Ge-I, $\mathrm{Sn_{Ge}}$, neutral
functional: DFT-PBEsol
remark: the host's gap nearly or wholly closes in this functional
on-site IFC of Sn (isotropic): 10.8 eV/Å²

delta-Ni$_{3}$Nb, r2SCAN structure, axes a < c < b
functional: r2SCAN + Boltzmann transport with a constant mean free path
remark: this method missed its lab check; a component's sign depends on the scattering that is assumed; so anisotropic that a polycrystal's value can lie far from the mean
ordinary low-field Hall coefficient R$_{H}$ for B ∥ a at 295 K (negative for electrons): 2.17 ×10⁻¹⁰ m³/C
weak-field ordinary Hall coefficient at 295 K with the magnetic field along the b axis: 3.72 ×10⁻¹⁰ m³/C
ordinary Hall coefficient R$_{0}$ in the low-field limit (T = 295 K, H ∥ c, negative for electrons): -0.316 ×10⁻¹⁰ m³/C
ordinary Hall coefficient R$_{0}$ in the weak-field limit at 295 K, averaged over directions (negative for electron-like carriers): 1.86 ×10⁻¹⁰ m³/C

zinc-blende Si$_{0.5}$Ge$_{0.5}$ (F-43m, cubic), ($\mathrm{V_{Ge}}$–$\mathrm{V_{Si}}$) defect complex, an ordered alloy, charge -1, spin 1/2, about C1 symmetry, nucleus: Si with 3 Ge at 2.40 to 2.51 Å, 5.75 Å from the atom with the most spin
functional: DD-PBE0 on HSE06 geometries
remark: the ground state is unsure; sensitive to the k-mesh
local spin population from Voronoi analysis: -0.023 electrons

polar orthorhombic (Pca21) HfO2 with Y on 6.25% of the cation sites, Ti on 3.12% of the cation sites and compensating vacancies on 1.56% of the O sites, stress-free, one quasi-random Hf29Y2TiO63 cell, single domain, axis 1 the long one and 3 along the polarization as counted from fluorite
functional: DFT-r2SCAN
remark: not checked against measurements
piezoelectric coefficient e$_{33}$: -1.18 C/m2
piezoelectric coefficient e$_{31}$: -1.91 C/m2
piezoelectric coefficient e$_{32}$: -1.42 C/m2
piezoelectric coefficient e$_{15}$: -0.24 C/m2
piezoelectric coefficient e$_{24}$: 0.65 C/m2

hcp Ru (20-21)[1-210] symmetric tilt grain boundary containing C, one solute atom per 0.72 nm²
functional: DFT-PBEsol
remark: only its sign in r2SCAN was checked against measurements
change in ideal work of separation per segregant atom, Rice-Wang thermodynamic model, segregant remaining at its as-fractured site (negative if embrittling): 0.09 eV

isolated system of one neutral nitrogen atom and one neutral rubidium atom, lowest electronic state found, relative to the separate atoms
functional: scalar-relativistic ωB97M-V
remark: not checked against measurements
E$_{int}$ at R = 1.6 Å: 2.535 eV
E$_{int}$ at R = 1.8 Å: 1.111 eV
E$_{int}$ at R = 2 Å: -0.224 eV
E$_{int}$ at R = 2.2 Å: -0.925 eV

acid attack by aqueous H$_{3}$O⁺ on the silicon nitride model cluster Si(NH$_{2}$)F$_{2}$-NH$_{2}$ with hydrolysis of its Si–N bond, 3 further explicit waters, etchant at 1 mol/L, associative path
functional: PBE0-D3(BJ)/SMD//B3LYP-D4
remark: this method missed its lab check
G$_{rel}$ of the reactant complex (RC) at 25 °C, with the infinitely separated reactants set to zero: 23.8 kJ/mol
ΔG of the first intermediate (adduct) vs. separated reactants at 25 °C: -15.6 kJ/mol
Gibbs energy ΔG of transition state 2 (transfer of hydrogen) relative to the infinitely separated reactants at 25 °C: -18.6 kJ/mol
second-intermediate free energy referenced to the free reactants (adduct, 25 °C): -28.5 kJ/mol
G$_{rel}$ of the 3rd intermediate (adduct, T = 25 °C, zero at isolated reactants): -29.5 kJ/mol
G$_{rel}$ of the 4th intermediate (adduct, 25 °C, separated reactants as reference): -69.3 kJ/mol

Rh$_{2}$Si (rhodium silicide) (Pnma, orthorhombic), (1 0 2) slab, outer planes as cut: Rh/Rh/Rh/Rh at depths of 0.0/0.2/0.3/0.5 Å, axes: 5.5 × 3.9 × 7.4 Å
functional: optB88-vdW//rev-vdW-DF2
remark: not checked against measurements
surface formation energy (at mid-range chemical potentials): 2.59 J/m²

4H-SiC, $\mathrm{N_{C}}$, on the 2b site with 4 Si neighbours at a mean 1.88 Å, with the pure elements as reservoirs
functional: r2SCAN with HSE06 band edges
remark: not checked against measurements
energy of defect formation with the Fermi level at the gap centre: -1.28 eV
most stable charge state with the Fermi level at midgap: 1 e

substrate-free ZrO$_{2}$ film with a thickness of 6 cation layers, cut parallel to the (010) plane of the polar Pca21 crystal, polar axis c, with 4 H2O taken up on each face per 27 Å² cell
functional: r2SCAN+rVV10
remark: not checked against measurements; some molecules are loosely bound and turn easily; sensitive to the arrangement of H
mean Bader charge of H2O bound to no cations (at the face with the higher vacuum level): 0.00 e

Ta (Im-3m, cubic), hop of a single Ge impurity into an adjacent Ta vacancy, 2.86 Å jump with fractional vector 0.5, 0.5, 0.5
functional: RPBE + a wind-force scattering model
remark: the same calculation in r2SCAN missed its lab check; its sign is often wrong in transition metals
electron-wind coefficient K = Z*$_{wind}$ ρ for current along the jump (negative for a push along the electron flow): 104 micro-ohm cm

amorphous oxide of In and Ga in the atomic ratio 1:5, metal with the most spin at an O vacancy holding one H (charge 0; with one electron trapped on metals)
functional: LAK on r2SCAN geometries
remark: not checked against measurements; a learned potential made the glass; the isotropic part lacks core polarization; such forms are almost never the stable ones; some sites may ionize in a larger cell
isotropic ⁶⁹Ga hyperfine coupling (mean over 8 sites where that is Ga): 2810 MHz
isotropic ⁶⁹Ga hyperfine coupling (lowest of 8 sites where that is Ga): 1113 MHz
isotropic ⁶⁹Ga hyperfine coupling (highest of 8 sites where that is Ga): 4098 MHz
scatter (1σ) of the isotropic ⁶⁹Ga hyperfine coupling (over 8 sites where that is Ga): 1172 MHz

beta-Si$_{3}$N$_{4}$, $\mathrm{H_{N}}$, 2c (on the threefold axis) N site, neutral, H relaxed off the site
functional: DFT-PBEsol
remark: its small supercell probably lowers the symmetry; rough, as an atom is too loosely held to be harmonic
on-site spring constant k$_{min}$ of hydrogen in the most compliant direction: 1.4 eV/Å²
H self-force constant in the principal direction of intermediate stiffness: 2.6 eV/Å²
on-site force constant of H along the stiffest direction: 21.7 eV/Å²

H interstitial near the amorphous HfO$_{2}$/amorphous SiO$_{2}$ interface, 0.4 Å into the amorphous SiO2 from interface 2, bonded to 1 O at charge +1, bonded to 1 Si at charge -1, Fermi level at the VBM of amorphous HfO2, against H2 molecules
functional: HISS
remark: one site in one model; not converged with the cell's size; its depth differs with its charge; not checked against measurements
defect formation energy in charge state -1: 4.65 eV

a-InGaZnO$_{4}$ at a low density of 5.24 g/cm³, O atom (bonded to 2 In and 1 Zn; 2.56 Å from the defect) at an O vacancy holding one H (charge +1; as H on metal; the missing O was bonded to 1 In, 1 Ga and 1 Zn; nearest metals Ga at 1.6 Å, Zn at 2.1 Å, In at 2.5 Å, Zn at 3.0 Å and In at 3.6 Å)
functional: HSE06 on r2SCAN geometries
remark: such values missed their lab check; a learned potential made the glass
¹⁷O quadrupole coupling constant (C_Q): -5.63 MHz

amorphous form of Ga$_{2}$O$_{3}$, Ga atom (bonded to 5 O; 3.71 Å from the defect) at an O vacancy holding one H (charge -1; as H on metal; the missing O was bonded to 4 Ga; nearest metals Ga at 1.2 Å, Ga at 1.5 Å, Ga at 3.2 Å, Ga at 3.4 Å and Ga at 3.4 Å)
functional: LAK on r2SCAN geometries
remark: such values missed their lab check; a learned potential made the glass; metals trap two of the electrons, and in HSE06 such forms are almost never as stable as charge +1
⁷¹Ga quadrupolar coupling constant C_Q: 7.4 MHz

gaseous ScO(OH), name: hydroxooxoscandium
functional: PBE0-D3(BJ)//ωB97X-D3(BJ)
remark: not checked against measurements
vertical ionisation energy (VIE): 9.42 eV
adiabatic ionisation energy: 8.67 eV
VEA: 0.94 eV
adiabatic electron affinity (AEA): 1.04 eV
E(neutral) − E(anion) at the anion's equilibrium geometry: 1.10 eV

gas-phase reaction SiCl3(NH2) → SiCl3 + NH2
functional: a collision-limit estimate on ωB97M(2)//PBE0-D3(BJ)
remark: not checked against measurements
log10 of the upper limit to the high-pressure-limit rate constant (s⁻¹) at 200 °C: -33.2
log10 of the upper limit to the high-pressure-limit rate constant (s⁻¹) at 300 °C: -24.3
log10 of the upper limit to the high-pressure-limit rate constant (s⁻¹) at 400 °C: -18.0

isolated system of one neutral vanadium atom and one neutral iron atom, lowest electronic state found, head-on collision, by centre-of-mass energy
functional: scalar-relativistic MP2
remark: not checked against measurements; far from CCSD(T), as second order isn't enough
apsis of the collision at 10 eV: 1.137 Å
apsis of the collision at 30 eV: 1.045 Å

clean In$_{2}$O$_{3}$(111) slab with the bixbyite structure, reaction In* + 3 HCl(g) + DME(g) → In vacancy holding 3 H + InCl3(DME)(g) (DME = 1,2-dimethoxyethane) at a top In atom (originally bonded to 5 O), 1.78 nm² cell
functional: RPBE//r2SCAN+rVV10
remark: not checked against measurements; the last uptake includes an O atom's return to its site
ΔE$_{overall}$ per atom removed: -1.98 eV

β-Ga2O3 (C2/m) with F on 2.78% of the O sites (1.6×10²¹ cm⁻³), periodic array of neutral dopants, site beside 3 Ga (1 of them tetrahedral), at the undoped r2SCAN lattice, site symmetry m, no spin-orbit coupling
functional: LAK on r2SCAN geometries
remark: the same calculation in HSE06 missed its lab check; another form is close in energy, and other methods may prefer it
m*$_{opt}$ along a (rigid-band model of the undoped host at the same electron density): 0.498 mₑ
Drude optical mass parallel to b for the undoped host bands rigidly filled with the same number of conduction electrons: 0.478 mₑ
optical (conductivity) effective mass of electrons in the c* direction (undoped host, RBA, same carrier density): 0.475 mₑ

5-layer stack of WSe2 in AbA BcB CbC BaB AcA stacking, sites lettered from the bottom, anions in capitals
functional: DFT (LDA)
remark: not checked against measurements
E$_{VBM}$ − E$_{vac}$ (top side): -5.160 eV
E$_{CBM}$ w.r.t. the vacuum above the top surface: -4.222 eV

rock salt Ga0.75Sc0.25N with compensating vacancies on 4.17% of the cation sites and compensating vacancies on 4.17% of the N sites, stress-free, one quasi-random Ga34Sc12N46 cell
functional: DFT (LDA)
remark: the same calculation in r2SCAN+rVV10 missed its lab check
energy relative to the wurtzite phase: 324.8 meV per formula unit

bare TiN(100), reaction [C4H11O3Si]* + Ru(tmm)(CO)3 → [C4H11O3Si]Ru(tmm)(CO)2* + CO (Ru(tmm)(CO)3 = tricarbonyl(trimethylenemethane)ruthenium) at a full inhibitor layer of butyltrihydroxysilane (bound by Si(nBu)(OH)3 → SiC4H11O3* + ½ H2; 5.6 per nm²), less one molecule per cell,, 1.78 nm² cell, gas at 10 Pa
functional: transition-state theory on r2SCAN+rVV10
remark: not checked against measurements; from a constrained structure, not a true saddle; with estimated vibrations
Arrhenius activation energy of the reaction from the adsorbed state at 250 °C: 3.93 eV
log10 of the frequency factor for reaction of the adsorbed molecule in s⁻¹ at 250 °C: 11.3
base-10 logarithm of the unimolecular rate constant from the adsorbed state in s⁻¹ at 250 °C: -26.6
log10 of the probability of reaction per gas-surface collision at 250 °C: -38.8

amorphous SiO2, reaction Si-O + CH3OH → Si-OCH3 + H-O of one molecule with one Si-O bond, mean over 3 typical bonds
functional: r2SCAN on r2SCAN+rVV10 geometries
remark: the same calculation in r2SCAN+rVV10 missed its lab check on reaction energies; a learned potential made the glass
energy of reaction from the separated gas molecule and glass, negative when energetically favored: 0.94 eV

a-Ta$_{2}$O$_{5}$ with an OH site density of 4.7 sites/nm², H2 adsorbed on a full inhibitor layer of acetylacetone (enol) (bound by Hacac + OH* → C5H7O2* + H2O; 3.1 per nm²), 1.27 nm² cell
functional: optB88-vdW//r2SCAN+rVV10
remark: r2SCAN+rVV10 missed its lab check on layers' densities and losses; one patch of a glass that a learned potential made; the slab has a lower form
adsorption energy for molecular (undissociated) adsorption, negative if favorable: -0.13 eV

substitutional S on W sites at the (112)[1-10] symmetric tilt grain boundary of C11b-WSi$_{2}$, one solute atom per 0.82 nm²
functional: RPBE
remark: not checked against measurements
change in Griffith work of interfacial separation per solute atom (Rice-Wang, negative if embrittling), solute at the energetically preferred site on either fracture surface: -2.93 eV

perovskite BaTiO3 with 1 Ca for Ti and 1 O vacancy in 8 formula units, lowest arrangement found, stress-free, space group P1
functional: r2SCAN+rVV10
remark: not checked against measurements; a lower form of the perovskite cell exists; functionals give different space groups
effective co-ordination number of titanium: 4.6
maximum titanium offset with respect to its site in the ideal structure: 0.30 Å
mean Ca–X distance (X = bonded atom): 2.289 Å
length of the shortest bond to any calcium atom: 2.246 Å
effective co-ordination number of calcium: 5.9
maximum calcium offset with respect to its site in the ideal structure: 0.06 Å

sapphire (Al$_{2}$O$_{3}$), ($\mathrm{Ga_{Al}}$–$\mathrm{H_{i}}$) defect complex, charge +1, C1 symmetry, local vibrational mode: the highest of 3, mainly a stretch of O-H
functional: HSE06 at r2SCAN's lattice
remark: rough, as the stretch pulls hard on its neighbours
harm. freq.: 3282 1/cm

fluorinated monoclinic HfO$_{2}$(-111) surface at a F coverage of 18.3 nm⁻², reaction Hf* + 4 F* + 3 HNMe2(g) → Hf vacancy + HfF(NMe2)3(g) + 3 HF(g) at a top Hf atom (originally bonded to already come out onto the surface, 6.3 Å from its site, and has 6 F), in a rebuilt form of the surface, 1.31 nm² cell
functional: HSE06-D3(BJ)//r2SCAN+rVV10
remark: r2SCAN+rVV10 missed its lab check on which materials etch; the surface has many rebuilt forms, and lower ones may exist; the surface is metastable, as it has a lower form
ΔE$_{overall}$ per atom removed: 5.91 eV

bilayer of α-In2Se3 (fourfold side up) on α-In2Se3 (fourfold side down) in AbBcA BcAaB stacking, sites lettered from the bottom, anions in capitals
functional: optB86b-vdW
remark: not checked against measurements
E$_{VBM}$ − E$_{vac}$ (top side): -5.191 eV
E$_{CBM}$ w.r.t. the vacuum above the top surface: -4.685 eV

Li-Mg-In compound Li$_{2}$MgIn (Fm-3m, cubic), r2SCAN structure
functional: PBEsol + Boltzmann transport with a constant mean free path
remark: not checked against measurements
transverse orbital magnetoresistance Δρ/ρ at Bλ = 100 T nm (averaged over three axes): 0.70 %
transverse orbital magnetoresistance Δρ/ρ at Bλ = 1000 T nm (averaged over three axes): 28 %
three-axis-averaged longitudinal orbital magnetoresistance at Bλ = 100 T·nm: 0.37 %
three-axis-averaged longitudinal orbital magnetoresistance at Bλ = 1000 T·nm: 14 %